Computed values

Formula & Space group & Case & Theory & Result \\
\hline
HfNb3Si3Ge & Pm & +1% uniaxial strain along [010] & LAK & volume 16.5 Å³ per atom \\
Zn2SSe & R3m & - & HSE06@PBE & calculated band gap 2.37 eV \\
Pb3S2Te & I4/mmm & -0.5% uniaxial strain along [001] & r2SCAN+rVV10 & calculated smallest direct gap 0.398 eV \\
full-Heusler SnCo$_2$Zr & - & - & MACE-MPA-0 (machine-learned potential) & formation energy -0.37 eV/atom \\